DFT results

At the r2SCAN+rVV10 level, SnZnGaOx glass (Sn:Zn:Ga = 41:39:20) (remark: a learned potential made the glass) shows a Cahill-Pohl minimum thermal conductivity at 300 K of 0.98 W/(m K), a Cahill-Pohl minimum thermal conductivity at high temperature of 1.1 W/(m K), a longitudinal speed of sound of 5.27 km/s and a transverse speed of sound of 2.69 km/s.
At the r2SCAN with HSE06's shift level, TiAlOx glass (Ti:Al = 74:26) (remark: a learned potential made the glass) shows a calculated Tauc gap of 4.021 eV and a refractive index at 633 nm of 2.255.
According to r2SCAN, non-crystalline Fe–B–C (65 at.% Fe, 28 at.% B and 7 at.% C) (remark: a learned potential made the glass) has a density of 7.01 g/cm³.
At the r2SCAN+rVV10 level, HfSrOx glass (Hf:Sr = 74:26) (remark: a learned potential made the glass) shows an electronic dielectric constant of 3.97 and a static dielectric constant of 16.5.
According to r2SCAN+rVV10, Zr-Hf-O-N glass (cation ratio Zr:Hf = 58:42, N/(N+O) = 0.3) (remark: a learned potential made the glass) has a mean Born charge (Hf) of 5.00 e, a mean Born charge (N) of -3.36 e, a mean Born charge (O) of -2.72 e and a mean Born charge (Zr) of 5.06 e.
According to r2SCAN with HSE06's shift, Ge–Sb–Te–Se glass (32 at.% Ge, 16 at.% Sb, 21 at.% Te and 31 at.% Se) (remark: a learned potential made the glass; this method failed a lab check: Tauc gap, between like materials) has a calculated Tauc gap of 0.696 eV.
At the HSE06 level, interstitial K in HfSiO glass (atomic ratio Hf:Si:O = 16.7:16.7:66.7) (site average) (remark: this method failed its lab check; a learned potential made the glass; the carrier often lies away from the defect) shows a transition level above valence band (+1/0) of 5.13 eV and a transition level below conduction band (+1/0) of 0.81 eV.
According to r2SCAN+rVV10, NbBiOx glass (Nb:Bi = 73:27) (remark: a learned potential made the glass) has a harmonic heat capacity (500 K) of 0.450 J/(g K) and a harmonic heat capacity (600 K) of 0.464 J/(g K).
At the r2SCAN+rVV10 level, amorphous Hf57Al31Ti6Zr6 oxide (remark: a learned potential made the glass) shows an electronic dielectric constant of 4.04 and a static dielectric constant of 17.9.
According to r2SCAN, Ta–N glass (77 at.% Ta and 23 at.% N) (remark: a learned potential made the glass; some cells are partly ordered; this method failed its lab check) has a total thermal conductivity (100 K) of 1.70 W/(m K), a total thermal conductivity (150 K) of 2.39 W/(m K), a total thermal conductivity (200 K) of 3.04 W/(m K), a total thermal conductivity (250 K) of 3.69 W/(m K), a total thermal conductivity (400 K) of 5.62 W/(m K) and a total thermal conductivity (500 K) of 6.90 W/(m K).
According to r2SCAN+rVV10, SnInAlGaOx glass (Sn:In:Al:Ga = 40:28:25:7) (remark: a learned potential made the glass; this method failed its lab check; its conductivities tend to be low) has a Allen-Feldman thermal conductivity (600 K) of 0.943 W/(m K).
According to r2SCAN+rVV10, Ag–Ge–Sb–Te glass (20 at.% Ag, 25 at.% Ge, 5 at.% Sb and 50 at.% Te) (remark: a learned potential made the glass) has a density of 6.265 g/cm³, a Young's modulus of 31.436 GPa, a mean coordination of 3.840, a mean bond length of 2.796 Å and a formation energy of 0.024 eV/atom.
According to r2SCAN+rVV10, amorphous Si57H30N13 at 2.088 g/cm³ (remark: a learned potential made the glass; this method failed its lab check; its conductivities tend to be low) has a Allen-Feldman thermal conductivity (600 K) of 0.609 W/(m K).
According to r2SCAN+rVV10, Ge–Si–Te glass (26 at.% Ge, 7 at.% Si and 67 at.% Te) (remark: a learned potential made the glass; its conductivities tend to be high) has a Cahill-Pohl minimum thermal conductivity at 300 K of 0.25 W/(m K), a Cahill-Pohl minimum thermal conductivity at high temperature of 0.25 W/(m K), a longitudinal speed of sound of 2.27 km/s and a transverse speed of sound of 1.23 km/s.
At the r2SCAN+rVV10 level, zirconium hafnium silicon oxide glass (Zr0.74Hf0.2Si0.06O2) (remark: a learned potential made the glass; this method failed its lab check; its conductivities tend to be low) shows a Allen-Feldman thermal conductivity (600 K) of 1.10 W/(m K).
According to r2SCAN+rVV10, tantalum titanium oxide glass (Ti/(Ta+Ti) = 0.09) (remark: a learned potential made the glass; this method failed its lab check; its conductivities tend to be low) has a Allen-Feldman thermal conductivity at 300 K of 0.689 W/(m K) and a thermal diffusivity at 300 K of 0.310 mm²/s.
At the r2SCAN+rVV10 level, Ge–Sb–Se glass (36 at.% Ge, 26 at.% Sb and 38 at.% Se) (remark: a learned potential made the glass) shows a density of 5.195 g/cm³, a Young's modulus of 30.552 GPa, a mean coordination of 3.047, a mean bond length of 2.584 Å and a formation energy of -0.048 eV/atom.
At the r2SCAN level, non-crystalline Ni–Ti–Zr (54 at.% Ni, 27 at.% Ti and 19 at.% Zr) (remark: a learned potential made the glass) shows a Kubo-Greenwood resistivity at 300 K of 187 μΩ cm.
According to r2SCAN+rVV10, amorphous Si72Ba28 oxynitride with 40% N (remark: a learned potential made the glass) has an electronic dielectric constant of 3.19 and a static dielectric constant of 10.9.
According to r2SCAN+rVV10, HfNbOx glass (Hf:Nb = 75:25) (remark: a learned potential made the glass) has an electronic dielectric constant of 4.59 and a static dielectric constant of 20.8.
At the HSE06 level, S at the O position in InGaZnO glass (atomic ratio In:Ga:Zn:O = 14.3:14.3:14.3:57.1) (remark: this method missed its lab check; a learned potential made the glass) shows a standard deviation over sites of the vertical level above valence band (charge +1 to 0) of 0.19 eV.
According to r2SCAN+rVV10, Si-Mg-O-N glass (cation ratio Si:Mg = 90:10, N/(N+O) = 0.25) (remark: a learned potential made the glass; this method failed its lab check; its conductivities tend to be low) has a Allen-Feldman thermal conductivity (600 K) of 1.20 W/(m K).
At the a learned potential level, Si-Mg-O-N glass (cation ratio Si:Mg = 56:44, N/(N+O) = 0.28) shows a density of 2.742 g/cm³, a number density of 82.256 atoms/nm³ and a mean coordination of the cations of 4.325.
At the r2SCAN level, Ta at the Nb position in NbO glass (atomic ratio Nb:O = 28.6:71.4) (site average) (remark: the same calculation in HSE06 failed its lab check; a learned potential made the glass) shows a transition level above valence band (+1/0) of 0.35 eV, a transition level above valence band (0/-1) of 3.15 eV, a transition level above valence band (-1/-2) of 3.18 eV and a transition level above valence band (0/-2) of 3.17 eV.
According to HSE06, interstitial C in ZrO glass (atomic ratio Zr:O = 33.3:66.7) (site average) (remark: this method failed its lab check; a learned potential made the glass; often metastable) has a transition level above valence band (+1/0) of 3.50 eV, a transition level below conduction band (+1/0) of 1.71 eV, a transition level above valence band (0/-1) of 3.81 eV, a transition level below conduction band (0/-1) of 1.40 eV, a transition level above valence band (+1/-1) of 3.66 eV and a transition level below conduction band (+1/-1) of 1.55 eV.
According to r2SCAN+rVV10, amorphous Si40Se52Te8 (remark: a learned potential made the glass) has a density of 3.33 g/cm³.
At the r2SCAN+rVV10 level, Zn-Sn-In-O glass (cation ratio Zn:Sn:In = 63:22:15) (remark: a learned potential made the glass) shows a Cahill-Pohl minimum thermal conductivity at 300 K of 0.95 W/(m K), a Cahill-Pohl minimum thermal conductivity at high temperature of 1.1 W/(m K), a longitudinal speed of sound of 5.20 km/s and a transverse speed of sound of 2.58 km/s.
According to r2SCAN+rVV10, ZrHfTaOx glass (Zr:Hf:Ta = 67:25:8) (remark: a learned potential made the glass; this method failed its lab check; its conductivities tend to be low) has a Allen-Feldman thermal conductivity at 300 K of 0.946 W/(m K) and a thermal diffusivity at 300 K of 0.374 mm²/s.
At the r2SCAN+rVV10 level, TaTiWOx glass (Ta:Ti:W = 48:26:26) (remark: a learned potential made the glass) shows a Cahill-Pohl minimum thermal conductivity at 300 K of 0.73 W/(m K), a Cahill-Pohl minimum thermal conductivity at high temperature of 0.78 W/(m K), a longitudinal speed of sound of 3.83 km/s and a transverse speed of sound of 2.19 km/s.
At the HSE06 level, Mg at the Si position in SiO glass (atomic ratio Si:O = 33.3:66.7) (site average) (remark: this method missed its lab check; a learned potential made the glass; HSE06 spreads holes too much in silica) shows a vertical level above valence band (charge -1 to 0) of 1.08 eV, a vertical level below conduction band (charge -1 to 0) of 6.41 eV, a vertical level above valence band (charge -1 to -2) of 5.84 eV, a vertical level below conduction band (charge -1 to -2) of 1.65 eV, a vertical level above valence band (charge -2 to -1) of 2.43 eV and a vertical level below conduction band (charge -2 to -1) of 5.06 eV.
At the r2SCAN+rVV10 level, Ge–Te–S glass (21 at.% Ge, 35 at.% Te and 44 at.% S) (remark: a learned potential made the glass; the alloy has partly unmixed) shows a density of 3.96 g/cm³.
At the r2SCAN+rVV10 level, amorphous In90Si10 oxide (remark: a learned potential made the glass) shows a Cahill-Pohl minimum thermal conductivity at 300 K of 0.88 W/(m K), a Cahill-Pohl minimum thermal conductivity at high temperature of 0.97 W/(m K), a longitudinal speed of sound of 4.91 km/s and a transverse speed of sound of 2.44 km/s.